DFT results

zero-bias MIM junction of FE HfO₂(001) (Pca2_1) with Ru(0001) on both sides, 8 cation planes thick, hcp Ru strained to fit the film, abrupt single-domain model, polarization counted from cubic fluorite, polarized from bottom to top, with one O moved from the film's outermost layer into the electrode at the top interface, one per 79 Å², neutral cell | LDA on r2SCAN+rVV10 geometries (remark: the same calculation in r2SCAN+rVV10 missed its lab check; the electrode is strained by up to 6.4%) | reaction energy for oxygen transfer from the film into the electrode 4.10 eV
a shorted capacitor of polar (Pca21) HfO2 (001) between W(110) electrodes, 8 cation planes thick, bcc W strained to fit the film, abrupt single-domain model, polarization counted from cubic fluorite, polarized from bottom to top, with one O moved from the film's outermost layer into the electrode at the bottom interface, one per 79 Å², neutral cell | r2SCAN+rVV10 (remark: this method missed its lab check) | reaction energy for oxygen transfer from the film into the electrode 3.50 eV
a shorted capacitor of polar (Pca21) HfO2 (001) between RuAl(110) electrodes, 8 cation planes thick, CsCl-type RuAl strained to fit the film, abrupt single-domain model, polarization counted from cubic fluorite, polarized from bottom to top, with one O moved from the film's outermost layer into the electrode at the top interface, one per 79 Å², neutral cell | PBEsol with a finer k-mesh on r2SCAN+rVV10 geometries (remark: the same calculation in r2SCAN+rVV10 missed its lab check) | reaction energy for oxygen transfer from the film into the electrode 2.25 eV
zero-bias MIM junction of FE HfO₂(001) (Pca2_1) with Ir(110) on both sides, 8 cation planes thick, fcc Ir strained to fit the film, abrupt single-domain model, polarization counted from cubic fluorite, polarized from bottom to top, with one O moved from the film's outermost layer into the electrode at the bottom interface, one per 79 Å², neutral cell | LDA on r2SCAN+rVV10 geometries (remark: the same calculation in r2SCAN+rVV10 missed its lab check) | reaction energy for oxygen transfer from the film into the electrode 4.60 eV
ferroelectric Pca2_1 Hf₀.₅Zr₀.₅O₂(001) film sandwiched between Nb-terminated NbN(111) electrodes under short-circuit conditions, 8 cation planes thick, ordered alloy, rock-salt NbN strained to fit the film, abrupt single-domain model, polarization counted from cubic fluorite, polarized from bottom to top, with one O moved from the film's outermost layer into the electrode at the top interface, one per 79 Å², neutral cell | LDA on r2SCAN+rVV10 geometries (remark: the same calculation in r2SCAN+rVV10 missed its lab check; an electrode reconstructed; includes a change in the film far from the defect) | reaction energy for oxygen transfer from the film into the electrode 2.33 eV
zero-bias MIM junction of FE Hf₀.₅Zr₀.₅O₂(001) (Pca2_1) with Ag(111) on both sides, 8 cation planes thick, ordered alloy, fcc Ag strained to fit the film, abrupt single-domain model, polarization counted from cubic fluorite, polarized from bottom to top, with one O moved from the film's outermost layer into the electrode at the bottom interface, one per 79 Å², neutral cell | r2SCAN+rVV10 (remark: this method missed its lab check) | reaction energy for oxygen transfer from the film into the electrode 3.25 eV
zero-bias MIM junction of FE HfO₂(001) (Pca2_1) with Rh(110) on both sides, 8 cation planes thick, fcc Rh strained to fit the film, abrupt single-domain model, polarization counted from cubic fluorite, polarized from bottom to top, with one O moved from the film's outermost layer into the electrode at the bottom interface, one per 79 Å², neutral cell | PBEsol on r2SCAN+rVV10 geometries (remark: the same calculation in r2SCAN+rVV10 missed its lab check) | reaction energy for oxygen transfer from the film into the electrode 2.88 eV